Simulation summary

formula & symmetry & system & functional & remark & result \\
\hline
A15 triniobium germanide & Pm-3n & Ge 3d core electrons, reference: germanium, in space group 227 & r²SCAN & - & binding energy from the Fermi level 28.48 eV; binding energy shift -0.88 eV; initial state part of the shift -0.62 eV; screening part of the shift -0.26 eV \\
MoAlB MAB phase & Cmcm & Al 2p core electrons, reference: aluminium, in space group 225 & r²SCAN & - & binding energy from the Fermi level 72.55 eV; binding energy shift -0.15 eV; initial state part of the shift -0.50 eV; screening part of the shift 0.34 eV \\
hexagonal Sr5Bi3 intermetallic & P63/mcm & Sr 3d core electrons, reference: strontium, in space group 225 & r²SCAN & - & binding energy from the Fermi level 134.12 eV; binding energy shift -0.08 eV; initial state part of the shift -0.27 eV; screening part of the shift 0.19 eV \\
cubic germanium monoselenide & - & Ge 3d5/2 core electrons & HSE06 & The crystal has few states at the Fermi level, so the lifted electron may raise that level in the supercell, and the energy with it. In r2SCAN such crystals' lines lay up to 0.8 eV above those with the electron taken out & binding energy from the Fermi level 30.11 eV \\
CrB-type YGe & Cmcm & Ge 3d5/2 core electrons & HSE06 & - & binding energy from the Fermi level 28.45 eV \\
cubic bismuth ruthenium oxide & Fd-3m & Bi 4f core electrons, reference: bismuth, in space group 166 & r²SCAN & - & binding energy from the Fermi level 158.07 eV; binding energy shift 1.07 eV; initial state part of the shift 0.60 eV; screening part of the shift 0.47 eV \\
orthorhombic SrIrIn2 intermetallic & Cmcm & Ir 4f7/2 core electrons & HSE06 & - & binding energy from the Fermi level 58.46 eV \\
β-Ti3Au & - & Ti 2p core electrons, reference: titanium, in space group 194 & r²SCAN & - & binding energy from the Fermi level 453.50 eV; binding energy shift -0.30 eV; initial state part of the shift -0.29 eV; screening part of the shift -0.01 eV \\